When Ti on Al's site next to interstitial H in wurtzite AlN (P63mc) (charge -1, spin 1/2, about Cs symmetry, nucleus: Al with 4 N at 1.85 to 1.91 Å, 3.22 Å from the atom with the most spin) is calculated with DD-PBE0 on HSE06 geometries, the quadrupole coupling constant C_Q(²⁷Al) is -4.24 MHz and the integrated spin magnetization in the atom's Voronoi volume is 0.005 electrons. We ran DD-PBE0 on HSE06 geometries on Ca on Al's site in alpha-Al2O3 (R-3c) (charge +2, spin 3/2, about C3 symmetry, nucleus: Al with 6 O at 1.85 to 1.97 Å, 1.88 Å from the atom with the most spin, mean of 3 alike) (remark: the ground state is unsure) and found that its quadrupole coupling constant C_Q(²⁷Al) is -1.18 MHz and its integrated spin magnetization in the atom's Voronoi volume is -0.004 electrons.